We ran r2SCAN on W2VSi2 (P4/mbm) and found that its phonon contribution to the basal-plane electrical resistivity at 300 K is 78.56 μΩ·cm, its ρ_c (phonon-limited, 300 K) is 109.5 μΩ·cm, its EPC constant λ is 1.114 and its electronic MFP λ_e (T = 300 K) is 1.733 nm. We ran PBEsol on KAsS2 (P-3m1) and found that its compression modulus is 50 GPa.